Simulation summary

Calculations on SnPtLu(10-11) surface (P-62m, no. 189) with r²SCAN yield a γ_surf of 1.28 J m⁻². Calculations on Sc2C3 (I-43d, no. 220) with r²SCAN yield a middle principal plasma frequency normalised by the highest of 1, a flat-surface solar absorptance of 43 %, a daylight transmittance at a film thickness of 10 nm of 37 %, a plasmonic quality factor −ε1/ε2 at 633 nm of 0.51, a R(633 nm) of 61 % and a difference in %R between polarizations (λ = 633 nm) of 0 points. With r²SCAN, we obtain for WO3 (Fd-3m) a formation enthalpy of -2.26 eV/atom. When WO3 (yellow, P21/c) is measured, the formation enthalpy is -840 kJ/mol (298 K). Calculations on VNb2O4 (Pnnm, no. 58) with HSE06, on the structure from r2SCAN+U, of the electrons alone, at long wavelengths yield a refractive index n (HSE06) of 3.008 and an optical birefringence from the HSE06 hybrid functional of 1.253. Calculations on Ta3BiS6 (P63/mcm, no. 193) (temperature: 300) with r²SCAN yield a lattice thermal conductivity along the c axis at 300 K (BTE, r2SCAN) of 2.99 W m⁻¹ K⁻¹. With r²SCAN, we obtain for In11AuRb8 (R-3c, no. 167) a bulk modulus of 11 GPa. Calculations on Au2K (Fd-3m, no. 227) with PBEsol yield a formation enthalpy of -0.25 eV/atom. Calculations on OF(10-3) surface (C2/c, no. 15) with r2SCAN+rVV10 yield a γ_surf of 0.11 J m⁻². Calculations on Be4BC (P4/mmm, no. 123) (spin-orbit: if heavy) with phonons alone in r2SCAN, at 300 K yield an intrinsic (phonon-limited) resistivity ρ at 300 K of 8.50 μΩ·cm and an electron mean free path λ at 300 K (r2SCAN, with any SOC correction) of 15.5 nm. With r²SCAN, we obtain for NbAu2CuTeSe3(110) surface (Cm, no. 8) (remark: may be polar) a γ_surf of 0.44 J m⁻². With r²SCAN, we obtain for RhLa4H12 (Im-3m, no. 229) a theoretical band gap of 0.00 eV. With r²SCAN, we obtain for the (10-11) surface of AlB2-type CaSi2 (P6/mmm) a WF of 3.89 eV.